When Ca2MgZn2 [Immm] is calculated with r2SCAN, the field gradient Vzz (Ca) is 0.62 ×10²¹ V/m², the field gradient's asymmetry (Ca) is 0.48, the quadrupole coupling size (Ca) is 0.611 MHz, the highest NQR line (Ca) is 0.128 MHz, the field gradient Vzz (Mg) is 1.72 ×10²¹ V/m² and the field gradient's asymmetry (Mg) is 0.02.

We ran r2SCAN on MgPt$_{2}$O$_{6}$ [P-31m, no. 162] and found that its field gradient Vzz (Mg) is 0.19 ×10²¹ V/m², its field gradient's asymmetry (Mg) is 0.00, its quadrupole coupling size (Mg) is 0.900 MHz, its highest NQR line (Mg) is 0.270 MHz, its field gradient Vzz (O) is -9.56 ×10²¹ V/m² and its field gradient's asymmetry (O) is 0.52.

We ran r2SCAN+rVV10 on Pb$_{2}$As$_{3}$O$_{6}$Cl [Pnma, no. 62] and found that its field gradient Vzz (Cl) is -1.72 ×10²¹ V/m², its field gradient's asymmetry (Cl) is 0.80, its quadrupole coupling size (Cl) is 3.40 MHz and its highest NQR line (Cl) is 1.87 MHz.

We ran r2SCAN+rVV10 on Tl$_{3}$ThSb$_{3}$Se$_{8}$ [R-3m, no. 166] and found that its field gradient Vzz (Sb) is 2.74 ×10²¹ V/m², its field gradient's asymmetry (Sb) is 0.16, its quadrupole coupling size (Sb) is 35.9 MHz and its highest NQR line (Sb) is 10.7 MHz.

We ran r2SCAN+rVV10 on Rb$_{5}$KH$_{6}$ [C2/m, no. 12] and found that its field gradient Vzz (K) is -0.085 ×10²¹ V/m², its field gradient's asymmetry (K) is 0.69, its quadrupole coupling size (K) is 0.124 MHz and its highest NQR line (K) is 0.067 MHz.

We ran r2SCAN on Sc$_{3}$Hf$_{2}$Zr$_{3}$ [Immm, no. 71] and found that its field gradient Vzz (Hf) is 4.21 ×10²¹ V/m², its field gradient's asymmetry (Hf) is 0.19, its quadrupole coupling size (Hf) is 343 MHz and its highest NQR line (Hf) is 73.2 MHz.

We ran r2SCAN on Ni$_{3}$Pt$_{4}$Zn$_{2}$ [C2/m, no. 12] and found that its field gradient Vzz (Zn) is -1.89 ×10²¹ V/m², its field gradient's asymmetry (Zn) is 0.89, its quadrupole coupling size (Zn) is 5.58 MHz and its highest NQR line (Zn) is 1.50 MHz.

When Y$_{8}$As$_{3}$PS$_{3}$ [R-3m, no. 166] is calculated with r2SCAN, the field gradient Vzz (S) is 1.05 ×10²¹ V/m², the field gradient's asymmetry (S) is 0.11, the quadrupole coupling size (S) is 1.77 MHz and the highest NQR line (S) is 0.887 MHz.